Computed values

formula, symmetry, system, theory, remark, result
rhombohedral InFBrI, "R3m, No. 160", -, BEEF-vdW, doubtful, hole effective mass (harmonic mean over directions) 0.720 m0
rhombohedral Sr₂SbI, "R-3m, No. 166", -, WC, -, average electron effective mass 0.39 m0
hexagonal LuAlSn, "P-6m2, No. 187", -, PET-OMat-S (machine-learned potential), -, volume 22.5 A^3/atom
Be2Zn4S2TeSe3, C2, -, PET-MAD-S 1.6 (machine-learned potential), -, modulus of rigidity (Hill average) 37.74 GPa; VRH Young's modulus 95.40 GPa; highest Γ-point phonon frequency of the simulation cell 527.3 cm^-1; BeZn₂SSe₂–BeZn₂STe₂ mixing energy (Imm2 endmembers as reference) 6.877 meV atom⁻¹; Poisson's ratio (Hill) 0.264; polycrystalline longitudinal sound velocity 4.970 km s⁻¹
Cs4Cd2SeS3, Cm, -, PBEsol, -, static relative permittivity 9.8
orthorhombic Sc₂Nb₂SnGe, "Imma, No. 74", -, r2SCAN+rVV10, -, volume 20.2 A^3/atom
ScAlO3, R3c, -, AM05, -, calculated energy band gap 4.68 eV
monoclinic PbSn₂ZnSe₃S, "Cm, No. 8", -, PBEsol0+SOC, -, volume 26.7 A^3/atom
rhombohedral Ge₃Sn, "R3m, No. 160", -, HSE06, doubtful: it includes the strain energy of another functional's geometry, formation enthalpy 0.06 eV atom⁻¹
Ba3RaF8, Pm-3m, -, r2SCAN, -, average electron effective mass 0.50 m0
orthorhombic Hf₂TiZr₆Ag₃, "Cmmm, No. 65", ε_biax = +1.5% in the (001) plane, SevenNet-l3i5 (machine-learned potential), -, volume 21.3 A^3/atom
BaVBiO6, P312, -, r2SCAN+D3(BJ)-ATM, -, calculated min. direct gap 1.359 eV